Formula & Space group & System & Method & Work function [eV] \\
\hline
monoclinic Cr$_2$Ta$_2$C$_3$ & C2/m & (001) slab, t$_{film}$ = 9.7 Å & DFT (LDA) & 4.2 \\
tetragonal NiAu$_2$Zn & P4mm & (110) slab, t$_{film}$ = 8.1 Å & DFT (LDA) & 5.2 \\
tetragonal Sc$_4$FeCo$_3$ & I4/mmm & (100) slab, t$_{film}$ = 8.7 Å & hybrid DFT (HSE06) & 3.9 \\
Nb$_2$TiSe$_6$ & - & 2D slab & r2SCAN-L & 5.1 \\
TaNb$_2$W$_2$Mo & - & (100) thin film, thickness t ≈ 10 Å (ordered-cell indices), Al substitution at the outermost Mo sites & DFT (r2SCAN) & 3.7 \\
orthorhombic Ti$_5$NbIr$_6$ & Immm & (001) slab, t$_{film}$ = 12.2 Å & HISS & 4.5 \\
trigonal Ir$_2$Rh$_7$ & P-31m & (11-20) slab, t$_{film}$ = 4.6 Å & DFT (LDA) & 5.2 \\
CaMgAuIn & C2/m & (110) surface, 12.4 Å film & DFT (LDA) & 4.1 \\
FePd2Cu & I4/mmm & (100) surface, 9.7 Å film & DFT (r2SCAN) & 4.5 \\
ZrAg$_4$ & - & (001) thin film, film thickness ~14 Å, {110}-oriented with respect to the parent cubic axes, Cu in place of the outermost Ag & DFT (r2SCAN) & 3.7 \\
tetragonal BaCaAu$_2$ & P4/mmm & (110) slab, t$_{film}$ = 8.0 Å & DFT (r2SCAN) & 2.5 \\
rhombohedral SrCa$_2$Mg$_2$Ga$_2$ & R-3m & (11-20) slab, t$_{film}$ = 9.7 Å & r2SCAN+SOC & 3.3 \\